Task: estimate the DD-PBE0 on HSE06 geometries result for a substitutional tungsten impurity at the hafnium site (W_Hf) in ferroelectric orthorhombic HfO2 (charge +1, spin 1/2, about C1 symmetry, nucleus: W with 7 O at 1.93 to 2.20 Å, part of the defect and with the most spin) (remark: transition-metal guests' couplings missed their lab check; much of the isotropic part may be the PAW potential's error; the PAW potential made test molecules' isotropic parts too large; the electron may be partly the host's own; the orbital term is left out, and may be large; the isotropic part lacks core polarization).
Answer: ¹⁸³W isotropic hyperfine coupling constant -196 MHz